Compound; System; Method; Remark; WF [eV]; Φ(modified) − Φ(unmodified) [eV]
H-adsorbed Rh(100) (θ = 10.5 H/nm², initially adsorbate-free surface); surface area of 1.15 nm² per cell; rev-vdW-DF2//r²SCAN+rVV10; "r2SCAN+rVV10 missed its lab check on level shifts; r2SCAN+rVV10's magnetism here may be an artefact"; 5.72; 0.34